DFT results

With PBEsol, we obtain for the (31-41) twin boundary in ruthenium with the hexagonal close-packed structure (remark: the same calculation in r2SCAN missed its lab check) a grain-boundary energy, γGB of 2.166 J m-2. With RPBE, we obtain for the asymmetric 27.8° grain boundary (2 -8 7)/(-10 4 1) (Σ13) in fluorite NiSi2 (remark: not checked against measurements) a grain-boundary energy γGB of 0.93 J m-2. With r2SCAN, we obtain for the CSL Σ=3 asymmetric tilt boundary in fcc Al, with (55-7) of one grain facing (-1-13) of the other and a common [1-10] tilt axis (remark: this method missed its lab check; a lower structure may exist) a grain-boundary energy γGB of 0.518 J m-2 and an excess volume per unit area of 0.31 Å. Calculations on the asymmetric 41.0° grain boundary (1 -11 7)/(3 -3 1) (Σ57) in fcc Cu with r2SCAN (remark: not checked against measurements; a lower structure may exist) yield a grain-boundary energy γGB of 0.98 J m-2. With r2SCAN, we obtain for the fcc rhodium grain boundary (Σ5, symmetric tilt, (210) plane, [001] axis) (remark: this method missed its lab check) a grain-boundary energy γGB of 1.457 J m-2 and an excess volume per unit area of 0.38 Å. With RPBE, we obtain for the asymmetric 35.4° grain boundary (1 -4 1)/(-11 -4 5) (Σ27) in fluorite AuAl2 (remark: not checked against measurements) a grain-boundary energy γGB of 0.86 J m-2. With r2SCAN, we obtain for the asymmetric 52.2° grain boundary (5 -11 3)/(-5 -9 7) (Σ31) in bcc Mo (remark: not checked against measurements) a grain-boundary energy γGB of 2.04 J m-2. Calculations on the Σ3 [1-10] asymmetric tilt grain boundary joining the (11-1) and (-1-15) planes in rocksalt TaC with PBEsol (remark: not checked against measurements) yield a grain-boundary energy, γGB of 2.092 J m-2. With PBEsol, we obtain for Ag (fcc) Σ=3 symmetric tilt GB, GB plane (112), rotation axis [1-10] (remark: the same calculation in r2SCAN missed its lab check; a lower structure may exist; may depend on the cell's size) a grain-boundary energy, γGB of 0.437 J m-2. Calculations on the (01-12) twin boundary in corundum Al2O3 with HSE06 (remark: not checked against measurements) yield a grain-boundary energy, γGB of 0.726 J m-2. With PBEsol, we obtain for the Σ3 (55-7)_1/(-1-13)_2 ATGB (rotation axis [1-10]) in diamond-cubic C (remark: not checked against measurements; a lower structure may exist; may depend on the cell's size) a grain-boundary energy, γGB of 2.438 J m-2. With r2SCAN, we obtain for the (40-45) twin boundary of TaN with the WC structure (remark: not checked against measurements; a lower structure may exist) a grain-boundary energy γGB of 2.479 J m-2 and an excess volume per unit area of 0.50 Å. Calculations on the (42-63) twin boundary of MoP with the WC structure with r2SCAN (remark: not checked against measurements) yield a grain-boundary energy γGB of 1.934 J m-2 and an excess volume per unit area of 0.28 Å. Calculations on the Σ55 (756)[11-2] symmetric tilt grain boundary in bcc Ta with r2SCAN (remark: this method missed its lab check) yield a grain-boundary energy γGB of 1.468 J m-2 and an excess volume per unit area of 0.12 Å. With RPBE, we obtain for the Σ73 (830)[001] symmetric tilt grain boundary in fcc Ir (remark: the same calculation in r2SCAN missed its lab check) a grain-boundary energy, γGB of 1.715 J m-2. Calculations on the asymmetric 35.4° grain boundary (1 -4 1)/(-11 -4 5) (Σ27) in fluorite CoSi2 with RPBE (remark: not checked against measurements; may depend on the cell's size) yield a grain-boundary energy γGB of 1.17 J m-2. With PBEsol, we obtain for the Σ77 (645)[11-2] symmetric tilt grain boundary in bcc W (remark: the same calculation in r2SCAN missed its lab check) a grain-boundary energy, γGB of 2.594 J m-2. With PBEsol, we obtain for the Σ77 (645)[11-2] symmetric tilt grain boundary in CsCl-type RhAl (remark: not checked against measurements) a grain-boundary energy, γGB of 1.692 J m-2. Calculations on the Σ3 (331)/(5 5 11)[1-10] asymmetric tilt grain boundary in diamond-cubic Si with HSE06 (remark: not checked against measurements) yield a grain-boundary energy, γGB of 0.451 J m-2. Calculations on Sigma-3 (110)/(114)[1-10] asymmetric tilt grain boundary in face-centered cubic Au with PBEsol (remark: the same calculation in r2SCAN missed its lab check; sensitive to the k-points) yield a grain-boundary energy, γGB of 0.267 J m-2. With RPBE, we obtain for the asymmetric 40.5° grain boundary (5 -14 3)/(-5 -13 6) (Σ23) in CsCl-type RuAl (remark: not checked against measurements) a grain-boundary energy γGB of 1.5 J m-2. With r2SCAN, we obtain for the asymmetric 44.4° grain boundary (1 -11 5)/(-1 -1 1) (Σ21) in CsCl-type IrAl (remark: not checked against measurements) a grain-boundary energy γGB of 1.55 J m-2. With PBEsol, we obtain for the Σ3 (110) twist grain boundary in CsCl-type NiAl (remark: not checked against measurements) a grain-boundary energy, γGB of 0.509 J m-2. With RPBE, we obtain for the (201) twin boundary in MnP-type NiSi (remark: not checked against measurements) a grain-boundary energy, γGB of 0.703 J m-2.